{"formula": "hexagonal Zr2SnC (zirconium tin carbide)", "sg": "P63/mmc, No. 194", "case": "on the lattice of Zr2GeC", "xc": "hybrid DFT (HSE06)", "calculated energy band gap [eV]": 0.0}
{"formula": "trigonal Cd6S2SeTe3", "sg": "P3m1, No. 156", "xc": "OFR2", "calculated energy band gap [eV]": 0.2}